We ran PET-OMat-S (machine-learned potential) on PtTaNbTe6 (Cm) (remark: doubtful: it includes the strain energy of another functional's geometry) and found that its energy of mixing from PtNb2Te6 and PtTa2Te6 in the C2/m structure is 0.793 meV/atom.